DFT results

Within r²SCAN, Si on Ga's site with added H near the interface of Al2O3 on GaN(0001) (6.1 Å into the GaN from interface 1, the Ga face, (0001), of GaN against Al2O3) (remark: one site in one model; a metastable level in HSE06; the passivant doesn't stay bonded at the defect; the same calculation in HSE06 missed its lab check) is found to have a thermodynamic charge-state transition energy (+1/0) from the valence band top of GaN of 0.88 eV.

C-on-N substitution near the SiO₂/polar GaN interfaces (3.9 Å into the GaN from interface 1, the Ga face, (0001), of GaN against SiO2) was studied in r²SCAN (remark: one site in one model; one charge is only metastable; the same calculation in HSE06 missed its lab check), where its thermodynamic charge-state transition energy (+1/0) from the valence band top of GaN equals -0.17 eV.